Calculated properties

With r2SCAN, we obtain for a chlorine substitutional on carbon (Cl_{C}) in Nb2CN [P63/mmc, no. 194] (1 in every 8 substituted) a density of states within about 0.4 eV of the Fermi energy of 0.393 states/eV per atom. With r2SCAN, we obtain for an antimony substitutional on aluminum (Sb_{Al}) in rhombohedral perovskite BiAlO3 (1 in every 8 substituted) a substitution energy of 7.85 eV. Calculations on a neutral Zr-on-Sn antisite in HfZrSn2S8 [C2/m] (24-atom cell, from the pure elements) with HSE06 (remark: doubtful: it includes the strain energy of another functional's geometry) yield a ΔE_f of -4.11 eV. With r2SCAN+D3(BJ), we obtain for a 2D form of AgSb2Te4 [R-3m, no. 166] (1L nanosheet) a cleavage energy E_cl of 0.38 J m-2. Calculations on W substituting for Cu in L10 AuCu [P4/mmm] (1 in 16) with HSE06 yield a substitution energy of 3.00 eV. Calculations on the (110) ZrNbN surface [P4/nmm, no. 129] (9.3 Å thick film) with PET-OMat-S (machine-learned potential) yield a γ_surf of 1.57 J m-2. Calculations on a zirconium substitutional on titanium (Zr_{Ti}) (8-fold site) in Ti5Si3O [P63/mcm, no. 193] (Zr doping level: 10%) with r2SCAN yield an a of 7.459 Å, a c-axis length of 5.206 Å, an average distance from the impurity site to the 8 nearest atoms of 2.657 Å and a relative variation of the volume per atom of 3.048 %. Calculations on HfZr2W3N6 [P3] with PET-MAD-S 1.6 (machine-learned potential) yield a modulus of rigidity (Hill average) of 154.4 GPa, a Young's modulus E in the Hill approximation of 392.1 GPa, a highest zone-center phonon frequency of the computed cell of 714.8 cm⁻¹, a mixing enthalpy with respect to P-6 HfWN2 and P-6 ZrWN2 of -3.830 meV per atom, a Poisson's ratio (Hill) of 0.270 and a longitudinal wave velocity of the polycrystalline aggregate of 6.438 km s⁻¹.